| Formula | Symmetry | Functional | Result |
|---|---|---|---|
| ordered InAs0.5Sb0.5 | P-4m2 | r2SCAN | highest Γ-point phonon frequency of the simulation cell 200.3 cm⁻¹ |
| francium sodium lithium phosphide FrNaLiP | Pmn21 | PET-MAD-S 1.6 (machine-learned potential) | highest Γ-point phonon frequency of the simulation cell 320.3 cm⁻¹; FrNa2P–FrLi2P mixing energy (Pmmn endmembers as reference) 48.13 meV atom⁻¹ |
| Cu6SbAsSe8 | Amm2 | PET-OMat-S (machine-learned potential) | highest Γ-point phonon frequency of the simulation cell 209.9 cm⁻¹; Cu3AsSe4–Cu3SbSe4 mixing energy (Pmm2 endmembers as reference) 1.403 meV atom⁻¹ |
| ruthenium gallium germanide Ru6GaGe | P-6m2 | PET-OMAD-S (machine-learned potential) | highest Γ-point phonon frequency of the simulation cell 261.3 cm⁻¹ |
| Mg-Pb-Cu-In compound Mg2PbCu2In2 | C2/m | PET-OMat-S (machine-learned potential) | highest Γ-point phonon frequency of the simulation cell 282.4 cm⁻¹ |
| rock-salt CaSe | Fm-3m | PBEsol | highest Γ-point phonon frequency of the simulation cell 198.9 cm⁻¹ |
| Ni-Cu-Al-In compound Ni2Cu2AlIn2 | Amm2 | PET-OMat-S (machine-learned potential) | highest Γ-point phonon frequency of the simulation cell 258.0 cm⁻¹ |
| barium magnesium zirconium oxide BaMgZr2O6 | I-42m | rigid-ion Morse (force field) | highest Γ-point phonon frequency of the simulation cell 934.7 cm⁻¹ |